amorphous InGaZnO4 of low density (4.75 g/cm³), O atom (of a hydroxyl; neighbours Zn at 2.12 Å (which has 4 O), Zn at 2.13 Å (4 O), In at 2.21 Å (6 O); H at 0.996 Å; 1.0 Å from the defect) at interstitial H (charge +1; as a hydroxyl; nearest metals Zn at 2.5 Å, In at 2.6 Å, Zn at 2.6 Å, In at 2.8 Å and In at 3.0 Å) by r2SCAN with a full core hole (remark: such values missed their lab check; a learned potential made the glass) → shift of the onset of the O K-edge absorption (relative to the same atom without the defect) 1.77 eV, shift of the centroid of the O K-edge absorption (relative to the same atom without the defect) 1.15 eV